Sr3HfZrO7 (space group I4mm) by MACE-MPA-0+D3(BJ) (machine-learned potential) -> wavenumber of the lowest-lying optical phonon at the Brillouin zone centre (negative if imaginary) -32.88 cm-1
orthorhombic Rb₄KI₅ (space group Immm) by PET-OMat-S+D3(BJ) (machine-learned potential) -> wavenumber of the lowest-lying optical phonon at the Brillouin zone centre (negative if imaginary) 20.87 cm-1
triclinic C₈H₆N₂O₂Se₄ (space group P1̄), (100) biaxial strain, ε = +0.8% by rVV10 (remark: doubtful) -> me* 0.73 m₀
Ni8CuAu3 (space group P-6m2) by PBEsol+DMFT -> theoretical energy gap 0.0 eV
tetragonal Rh₃Ni₅ (space group I4̄m2) by PET-OMat-S (machine-learned potential) -> volume per atom 12 A^3/atom
rhombohedral NaCl₃ (space group R3̄m), +0.5% axial strain in the [11̄00] direction by PET-OMat-S (machine-learned potential) -> E_strained − E_unstrained 0.007 meV/atom, axial stress under uniaxial loading (tensile positive) 0.021 GPa
monoclinic Ag₂SbAlTe₄ (space group C2) by HSE06 -> volume per atom 34 A^3/atom
Mn2MoN (space group P-6m2) by r²SCAN+rVV10 -> theoretical energy gap 0.0 eV
cubic Sc₂Ni₆B (space group Fm3̄m) by HSE06 -> volume per atom 12 A^3/atom
orthorhombic Pt₃Rh₃Al₂ (space group Pmmm) by r²SCAN -> DOS within ~0.2 eV of EF 0.633 states/eV per atom
orthorhombic Ga₃Al₂P₄Sb (space group Imm2), (001) biaxial strain, ε = +3% by GFN1-xTB (tight binding) -> E_strained − E_unstrained 11.41 meV/atom, average in-plane stress (tensile positive) 2.557 GPa
tetragonal TaIrGe (space group P4̄2m) by PET-OMat-S (machine-learned potential) -> B0 174 GPa